[HSE06 ΔSCF on r2SCAN geometries] amorphous Ga-Zn mixed oxide with a molar Ga-to-Zn ratio of 5:1, Ga atom (neighbours O at 1.83, 1.83, 1.84 and 1.85 Å; nearest metal Ga at 3.03 Å; 2.19 Å from the defect) at an O vacancy (charge +2; the missing O was bonded to 3 Ga; nearest metals Ga at 2.0 Å, Ga at 2.2 Å, Ga at 2.2 Å, Ga at 3.1 Å and Ga at 3.6 Å) (remark: not checked against measurements; a learned potential made the glass; without the cell's charged background, about 0.2 eV higher per unit of positive charge): Ga 2p core-level binding energy shift relative to the Ga average in the defect-free film = 0.59 eV
[LAK ΔSCF on r2SCAN geometries] amorphous Ga-Zn mixed oxide with a molar Ga-to-Zn ratio of 2:1, Ga atom (neighbours O at 1.89, 1.90, 2.08 and 2.12 Å; H at 1.63 Å; nearest metal Ga at 2.96 Å; 1.63 Å from the defect) at an O vacancy holding one H (charge -1; as H on metal; the missing O was bonded to 2 Ga and 1 Zn; nearest metals Ga at 1.6 Å, Zn at 1.8 Å, Ga at 3.1 Å, Zn at 3.4 Å and Ga at 3.5 Å) (remark: not checked against measurements; a learned potential made the glass; metals trap two of the electrons; without the cell's charged background, about 0.2 eV higher per unit of positive charge): Ga 2p core-level binding energy shift relative to the Ga average in the defect-free film = 0.25 eV
[r2SCAN ΔSCF] amorphous In-Ga mixed oxide with a molar In-to-Ga ratio of 1:5, Ga atom (with a share of the trapped electrons; neighbours O at 1.89, 1.94 and 1.95 Å; nearest metal In at 2.62 Å; 2.57 Å from the defect) at interstitial H (charge -1; as a hydroxyl; nearest metals In at 2.5 Å, Ga at 2.6 Å, Ga at 2.6 Å, In at 3.0 Å and Ga at 3.2 Å) (remark: not checked against measurements; a learned potential made the glass; metals trap two of the electrons, and in HSE06 such forms are almost never as stable as charge +1; without the cell's charged background, about 0.2 eV higher per unit of positive charge): Ga 2p core-level binding energy shift relative to the Ga average in the defect-free film = -0.38 eV
[LAK ΔSCF on r2SCAN geometries] a-In–Ga–Zn–O with cation ratio In:Ga:Zn = 1:4:1, Ga atom (with a share of the trapped electrons; neighbours O at 1.91, 1.93, 1.93 and 2.32 Å; nearest metal Ga at 2.59 Å; 1.78 Å from the defect) at an O vacancy (charge 0; the missing O was bonded to 3 Ga and 1 Zn; nearest metals Ga at 1.4 Å, Ga at 1.8 Å, Ga at 2.4 Å, Zn at 2.5 Å and Ga at 3.7 Å) (remark: not checked against measurements; a learned potential made the glass): Ga 2p core-level binding energy shift relative to the Ga average in the defect-free film = -0.78 eV
[r2SCAN ΔSCF] gallium monoarsenide, nickel interstitial defect, charge 0, atom: Ga with 1 Ni at 2.42 Å and 4 As at 2.44 to 2.52 Å, 2.4 Å from the defect (remark: such values missed their lab check, which had only other elements; one k-point can split like atoms by about 0.3 eV): change in gallium 2p binding energy from its perfect-crystal value = -0.14 eV, initial-state contribution to the Ga 2p core-level shift relative to the perfect crystal = -0.07 eV, screening contribution to the Ga 2p binding-energy shift with respect to the pristine crystal = -0.07 eV
[r2SCAN ΔSCF] amorphous Ga2O3, Ga atom (with a share of the trapped electrons; neighbours O at 1.88, 1.89 and 1.95 Å; nearest metal Ga at 2.41 Å; 2.83 Å from the defect) at interstitial H (charge -1; as a hydroxyl; nearest metals Ga at 2.4 Å, Ga at 2.6 Å, Ga at 2.8 Å, Ga at 2.8 Å and Ga at 2.9 Å) (remark: not checked against measurements; a learned potential made the glass; metals trap two of the electrons; without the cell's charged background, about 0.2 eV higher per unit of positive charge): Ga 2p core-level binding energy shift relative to the Ga average in the defect-free film = -0.24 eV
[r2SCAN ΔSCF] amorphous In-Ga mixed oxide with a molar In-to-Ga ratio of 1:2, Ga atom (neighbours O at 1.87, 1.88, 1.92, 1.97 and 2.06 Å; nearest metal Ga at 2.87 Å; 2.35 Å from the defect) at interstitial H (charge +1; as a hydroxyl; nearest metals Ga at 2.3 Å, Ga at 2.4 Å, In at 2.8 Å, Ga at 3.0 Å and Ga at 3.0 Å) (remark: not checked against measurements; a learned potential made the glass; without the cell's charged background, about 0.2 eV higher per unit of positive charge): Ga 2p core-level binding energy shift relative to the Ga average in the defect-free film = 0.30 eV
[PBEsol ΔSCF on HSE06 geometries] SiO2-on-GaN heterostructure with (1-100) substrate orientation, Ga atom (bonded to 3 N at 1.96 to 1.97 Å and 1 Ga at 2.85 Å; 1.9 Å from the defect's centre; 3.7 Å into the GaN from the interface) at an N vacancy (charge 0; spin moment 1 μB; 4.4 Å into the GaN from the interface) in a stack (remark: atoms' shifts narrowly missed their lab check; one small model of the interface; the mean of any spin-split line): Ga 2p core-level shift relative to the same atom in the defect-free structure = -0.22 eV
[r2SCAN ΔSCF] a-In–Ga–Zn–O with cation ratio In:Ga:Zn = 2:3:1, Ga atom (with a share of the trapped electrons; neighbours O at 1.87, 1.92 and 1.96 Å; nearest metal In at 3.07 Å; 1.59 Å from the defect) at an O vacancy (charge 0; the missing O was bonded to 2 In and 2 Ga; nearest metals Ga at 1.6 Å, In at 2.0 Å, In at 2.2 Å, Ga at 2.2 Å and Zn at 3.5 Å) (remark: not checked against measurements; a learned potential made the glass): Ga 2p core-level binding energy shift relative to the Ga average in the defect-free film = 0.01 eV
[HSE06 ΔSCF on r2SCAN geometries] magnesium monoxide, defect pair of a gallium dopant on a magnesium site and a missing magnesium atom, charge -1, atom: Ga with 6 O at 1.96 to 2.14 Å, part of the defect (remark: such values missed their lab check, which had only other elements): Ga 2p XPS chemical shift vs. Ga on the Mg site (q = +1) = -0.81 eV
[LAK ΔSCF on r2SCAN geometries] a-In–Ga–Zn–O with cation ratio In:Ga:Zn = 3:2:1, Ga atom (neighbours O at 1.84, 1.85 and 1.89 Å; H at 1.53 Å; nearest metal In at 3.00 Å; 1.53 Å from the defect) at interstitial H (charge -1; as H on metal; nearest metals Ga at 1.5 Å, In at 2.3 Å, Ga at 3.4 Å, Ga at 3.7 Å and Zn at 3.8 Å) (remark: not checked against measurements; a learned potential made the glass; usually not the lowest form at this charge; includes a lasting rearrangement of the glass; without the cell's charged background, about 0.2 eV higher per unit of positive charge): Ga 2p core-level binding energy shift relative to the Ga average in the defect-free film = 0.08 eV
[HSE06 ΔSCF] Al2O3-on-GaN heterostructure with (0001) substrate orientation, Ga atom (bonded to 3 N at 1.93 to 1.97 Å; 1.9 Å from the defect's centre; 1.7 Å into the GaN from the interface at the N face (000-1) of GaN) at an N vacancy (charge +1; 0.9 Å into the GaN from the interface at the N face (000-1) of GaN) in a stack (remark: atoms' shifts narrowly missed their lab check; one small model of the interface; the glass has partly ordered): Ga 2p core-level shift relative to the same atom in the defect-free structure = 0.48 eV
[HSE06 ΔSCF on r2SCAN geometries] amorphous In-Ga mixed oxide with a molar In-to-Ga ratio of 2:1, Ga atom (neighbours O at 1.83, 1.83, 1.90 and 1.92 Å; nearest metal In at 3.22 Å; 2.23 Å from the defect) at interstitial H (charge +1; as a hydroxyl; nearest metals Ga at 2.2 Å, Ga at 2.5 Å, In at 2.7 Å, In at 2.8 Å and Ga at 2.8 Å) (remark: not checked against measurements; a learned potential made the glass; without the cell's charged background, about 0.2 eV higher per unit of positive charge): Ga 2p core-level binding energy shift relative to the Ga average in the defect-free film = 0.27 eV
[HSE06 ΔSCF] GaN with Si3N4 films on its polar faces, Ga atom (bonded to 3 N at 1.97 to 2.07 Å and 1 Ga at 2.76 Å; 1.8 Å from the defect's centre; 4.1 Å into the GaN from the interface at the N face (000-1) of GaN) at an N vacancy (charge -1; 3.3 Å into the GaN from the interface at the N face (000-1) of GaN) in a stack (remark: atoms' shifts narrowly missed their lab check; one small model of the interface): EB(Ga 2p) − ⟨EB⟩(Ga 2p inside defect-free GaN) = -0.60 eV
[r2SCAN ΔSCF] amorphous Ga-Zn mixed oxide with a molar Ga-to-Zn ratio of 1:5, Ga atom (with a share of the trapped electrons; neighbours O at 1.93, 1.96 and 2.03 Å; nearest metal Zn at 2.43 Å; 2.77 Å from the defect) at interstitial H (charge -1; as a hydroxyl; nearest metals Zn at 2.4 Å, Zn at 2.6 Å, Zn at 2.7 Å, Zn at 2.7 Å and Zn at 2.7 Å) (remark: not checked against measurements; a learned potential made the glass; metals trap two of the electrons, and in HSE06 such forms are almost never as stable as charge +1; includes a lasting rearrangement of the glass; without the cell's charged background, about 0.2 eV higher per unit of positive charge): Ga 2p core-level binding energy shift relative to the Ga average in the defect-free film = -0.28 eV
[r2SCAN ΔSCF] a-In–Ga–Zn–O with cation ratio In:Ga:Zn = 1:1:2, Ga atom (with a share of the trapped electrons; neighbours O at 1.84, 1.89 and 1.93 Å; nearest metal Ga at 2.44 Å; 1.74 Å from the defect) at an O vacancy holding one H (charge -1; as H on metal; the missing O was bonded to 2 Ga and 1 Zn; nearest metals Ga at 1.5 Å, Ga at 1.7 Å, Zn at 2.1 Å, Zn at 3.2 Å and Zn at 3.4 Å) (remark: not checked against measurements; a learned potential made the glass; metals trap two of the electrons, and in HSE06 such forms are almost never as stable as charge +1; without the cell's charged background, about 0.2 eV higher per unit of positive charge): Ga 2p core-level binding energy shift relative to the Ga average in the defect-free film = -0.76 eV
[r2SCAN ΔSCF] a-In–Ga–Zn–O with cation ratio In:Ga:Zn = 2:1:3, Ga atom (with a share of the trapped electrons; neighbours O at 1.91, 1.92 and 1.99 Å; nearest metal Zn at 2.59 Å; 1.39 Å from the defect) at an O vacancy (charge 0; the missing O was bonded to 1 Ga and 2 Zn; nearest metals Ga at 1.4 Å, Zn at 1.5 Å, Zn at 2.1 Å, Zn at 3.1 Å and In at 3.5 Å) (remark: not checked against measurements; a learned potential made the glass): Ga 2p core-level binding energy shift relative to the Ga average in the defect-free film = -0.37 eV